DFT results

formula & symmetry & system & functional & remark & result \\
\hline
monoclinic CdMg2S3 & Cc, #9 & - & r2SCAN meta-GGA & - & volume per atom 24 Å^3/atom \\
tetragonal MgPt2In & P4/mmm, #123 & - & DFT (PBEsol) & - & free-carrier plasma energy averaged over all directions 7.107 eV; basal-plane Drude plasma energy ħω_p 7.889 eV; ωp ∥ c 5.202 eV; product of resistivity and electron mean free path, averaged over directions 10.73 10⁻¹⁶ Ω m²; basal-plane resistivity scaling figure of merit (ρ0λ) 8.645 10⁻¹⁶ Ω m²; ρλ along the c-axis 20.72 10⁻¹⁶ Ω m² \\
Ga5AlP6 & C222 & - & r²SCAN0 & - & volume per atom 20 Å^3/atom \\
cubic MoNi3 & Pm-3n, #223 & - & DFT (PBEsol) & without LO-TO splitting & highest phonon wavenumber at q = 0 (without LO–TO splitting) 412 cm-1 \\
monoclinic In3AlP3Sb & Cm, #8 & - & PET-OMat-S+D3(BJ) (machine-learned potential) & without LO-TO splitting & highest phonon wavenumber at q = 0 (without LO–TO splitting) 405 cm-1 \\
VPtGa & F-43m & - & r2SCAN meta-GGA & - & crystallographic density Dx 10.50 g cm⁻³; nearest-neighbor distance averaged over all atoms 2.531 Å; lattice constant a 5.846 Å; mean bond length between the V site and its 4 nearest neighbours 2.531 Å \\
trigonal Pd9InSb2 & P-3m1, #164 & - & r²SCAN+rVV10 & - & volume per atom 16 Å^3/atom \\
rhombohedral CaRhF6 & R-3, #148 & - & SevenNet-l3i5 (machine-learned potential) & - & lowest zone-center optical phonon frequency (negative if imaginary) 94.34 cm-1 \\
BaSrSeSO8 & P3m1 & - & DFT (PBEsol) & - & lowest zone-center optical phonon frequency (negative if imaginary) -64.30 cm-1; mean high-frequency relative permittivity 2.601; n∞ (orientational average) 1.613; birefringence n∥ − n⊥ relative to the optic axis -0.030 \\
beta-BeO & - & - & MACE-MPA-0 (machine-learned potential) & - & E − EZB 6.81 meV per atom \\
orthorhombic Ti2VMoN2 & Imm2, #44 & -1% [001] uniaxial strain & r2SCAN meta-GGA & - & density of states N(E) averaged over approximately EF ± 0.2 eV 0.650 states/eV per atom; strain energy 0.719 meV per atom; axial stress under uniaxial loading (tensile positive) -1.967 GPa \\
orthorhombic Cu2HgSnSe2Te2 & Fmm2, #42 & - & optB88-vdW & - & volume per atom 29 Å^3/atom \\
Cu2HgSiS4 & Pc & - & CHGNet 0.3.0 (machine-learned potential) & without LO-TO splitting & highest phonon wavenumber at q = 0 (without LO–TO splitting) 380 cm-1 \\
orthorhombic CrIrS & Cmcm, #63 & - & r²SCAN+D3(BJ) & - & formation energy from the elements -0.3 eV atom⁻¹ \\
V5Ru3 & Cmmm & - & HSE06 hybrid DFT & - & calculated band gap 0.0 eV \\
PbZn3S2Se2 & Cmm2 & - & PET-OMat-S (machine-learned potential) & - & bulk elastic modulus 41 GPa \\